Simulation summary

The (101) surface of tetragonal Ca3La4 (I4/mmm) (film 11.1 angstroms in thickness) was studied in BLYP, where its surface energy equals 0.64 J/m².